Task: estimate the r2SCAN meta-GGA result for tetragonal FeSi<sub>5</sub> in I4/mcm (-1% (001) biaxial strain).
Answer: lattice constant a 5.757 Å, lattice constant c 9.206 Å, density 4.273 g/cm³, mean distance to the nearest neighbour 2.351 Å, shortest distance from Si to its first shell of neighbours 2.302 Å and longest distance from Si to its first shell of neighbours 2.689 Å

Task: estimate the WC result for hexagonal RePt<sub>3</sub> in P6<sub>3</sub>/mmc (remark: doubtful).
Answer: density of states within about 0.2 eV of the Fermi level 0.925 states/eV per atom

Task: estimate the SevenNet-l3i5 (machine-learned potential) result for Sn4C5 in C2/m.
Answer: energy of formation 1.54 eV/atom

Q: What does SevenNet-l3i5 (machine-learned potential) give for triclinic MnPd<sub>4</sub>Au in P-1?
A: The volume is 15.7 Å³/atom.

Task: estimate the WC result for cubic Cs<sub>2</sub>NaGaBr<sub>6</sub> in Fm-3m (remark: doubtful).
Answer: hole mass (harmonic mean over directions) 1.171 m_e

Q: What does TM give for orthorhombic La<sub>2</sub>CoO<sub>4</sub> in Cmce (spin-unpolarized)?
A: The density of states within about 0.4 eV of the Fermi level is 0.335 states/eV per atom.

Task: estimate the PET-MAD-S 1.6 (machine-learned potential) result for tetragonal K<sub>5</sub>AgO<sub>2</sub>Se in P4/mmm (at the lattice parameters of K<sub>5</sub>AgO<sub>2</sub>Po).
Answer: elastic constant C44 6.33 GPa, Poisson's ratio (Hill average) 0.288, longitudinal speed of sound in a polycrystal 3.528 km/s, transverse speed of sound in a polycrystal 1.925 km/s and elastic Debye temperature 205.2 K

Task: estimate the HSE06 hybrid DFT result for hexagonal SrGa<sub>2</sub>P<sub>2</sub> in P6<sub>3</sub>/mmc.
Answer: calculated band gap 0.64 eV

Task: estimate the r2SCAN meta-GGA result for orthorhombic ordered Sc<sub>4</sub>Al<sub>0.5</sub>In<sub>0.5</sub>BiN<sub>2</sub> in Imm2 (+3% biaxial strain parallel to (001), zero out-of-plane strain).
Answer: density of states within about 0.4 eV of the Fermi level 0.485 states/eV per atom, energy relative to the unstrained cell 22.31 meV/atom and mean in-plane stress, positive in tension 6.471 GPa

Q: What does r2SCAN+D3(BJ) give for triclinic C<sub>18</sub>H<sub>15</sub>ClF<sub>3</sub>NO in P1 (remark: doubtful)?
A: The hole mass (harmonic mean over directions) is 5.234 m_e.

Task: estimate the SevenNet-0 (machine-learned potential) result for tetragonal VFe<sub>6</sub>Ir in P4/mmm (remark: without LO-TO splitting).
Answer: top optical phonon 228 cm-1

Task: estimate the HSE03 result for rhombohedral Ta<sub>3</sub>MoC<sub>4</sub> in R-3m.
Answer: density of states within about 0.2 eV of the Fermi level 0.302 states/eV per atom

Task: estimate the r2SCAN meta-GGA result for triclinic LaBrClI in P-1.
Answer: volume 32.3 Å³/atom

Task: estimate the r2SCAN meta-GGA result for InGa3As3Bi in R3m.
Answer: density 5.976 g/cm³, mean distance to the nearest neighbour 2.537 Å, lattice constant a 4.167 Å, lattice constant c 42.00 Å and mean distance from the Bi site to its 4 nearest neighbours 2.787 Å

Task: estimate the DFT (PBEsol) result for monoclinic TiVCr<sub>2</sub>N<sub>4</sub> in Pm (remark: doubtful: it relaxed to a cell whose proportions differ from the given one's by over 8%).
Answer: volume 8.6 Å³/atom

Task: estimate the DFT (PBEsol) result for trigonal Mn<sub>3</sub>Co<sub>5</sub>Ni<sub>2</sub> in P3m1 (remark: doubtful).
Answer: energy of formation 0.01 eV/atom

Task: estimate the r2SCAN+D3(BJ) result for triclinic CaBeP<sub>2</sub>Te<sub>3</sub>Se<sub>3</sub> in P1.
Answer: mean electron mass 0.74 m_e

Task: estimate the DFT (PBEsol) result for A15 Cr<sub>3</sub>Pt (+0.75% (111) biaxial strain).
Answer: density of states within about 0.2 eV of the Fermi level 1.430 states/eV per atom, energy relative to the unstrained cell 1.175 meV/atom and mean in-plane stress, positive in tension 2.150 GPa

Task: estimate the HSE06 hybrid DFT result for rhombohedral SrB<sub>2</sub>PtO<sub>6</sub> in R-3 (-3.6% (0001) biaxial strain).
Answer: lattice constant a 4.681 Å, lattice constant c 17.69 Å, density 5.941 g/cm³, mean distance to the nearest neighbour 1.539 Å, shortest distance from Pt to its first shell of neighbours 1.984 Å and longest distance from Pt to its first shell of neighbours 1.984 Å

Q: What does PET-OMat-S (machine-learned potential) give for rhombohedral Ga<sub>4</sub>AlN<sub>2</sub>P<sub>3</sub> in R3m?
A: The bulk modulus is 96 GPa.

Q: What does vdW-DF3-opt2 give for V2ReS6 in Cm?
A: The energy of formation is -1.03 eV/atom.

Q: What does LAK give for hexagonal MnFeGe?
A: The net moment is 2.05 μB/atom.

Task: estimate the DFT-LDA result for orthorhombic CsMg<sub>3</sub>CdP<sub>3</sub> in Pmm2.
Answer: volume 23.6 Å³/atom

Task: estimate the DFT (PBEsol) result for BaCu4As2 in R-3m (+1.6% biaxial strain in the (0001) plane).
Answer: density of states within about 0.2 eV of the Fermi level 0.238 states/eV per atom, energy relative to the unstrained cell 4.974 meV/atom and mean in-plane stress, positive in tension 2.981 GPa

Task: estimate the r2SCAN+rVV10 result for Sb2STe2 in R-3m (remark: doubtful: the gap is so narrow that the bands may be inverted).
Answer: hole mass (harmonic mean over directions) 0.101 m_e

Task: estimate the DFT (PBEsol) result for SrCa3MgIn3 in R-3m (R-3m order with 50% unlike pairs).
Answer: energy of formation -0.40 eV/atom

Task: estimate the SCAN result for monoclinic Ba<sub>2</sub>SrPbTe<sub>4</sub> in P2/m.
Answer: volume 39.9 Å³/atom

Task: estimate the HSE06 hybrid DFT result for monoclinic BaTa<sub>2</sub>Se<sub>2</sub>S<sub>4</sub> in Cm.
Answer: shortest distance from Ta to its first shell of neighbours 2.248 Å and longest distance from Ta to its first shell of neighbours 2.831 Å

Q: What does HSE06 hybrid DFT give for rhombohedral Ba<sub>4</sub>Pd<sub>4</sub>Li<sub>3</sub>CdZn<sub>4</sub> in R3m?
A: The density of states within about 0.4 eV of the Fermi level is 0.467 states/eV per atom.

Q: What does LAK give for hexagonal Pt<sub>2</sub>Si<sub>3</sub> in P6<sub>3</sub>/mmc (under uniaxial strain of +1% in the [11-20] direction)?
A: The density of states within about 0.2 eV of the Fermi level is 0.247 states/eV per atom, the energy relative to the unstrained cell is 0.480 meV/atom and the uniaxial stress, positive in tension is 1.050 GPa.

Task: estimate the vdW-DF3-opt1 result for TiSnPtSe6 in P3m1.
Answer: density of states within about 0.2 eV of the Fermi level 0.210 states/eV per atom

Task: estimate the HSE12s result for Ir3Co in I4/mmm (-1% uniaxial strain along [001]).
Answer: density of states within about 0.2 eV of the Fermi level 0.415 states/eV per atom, spin polarisation near the Fermi level -1.00 % and largest spin moment on one atom 2.543 μB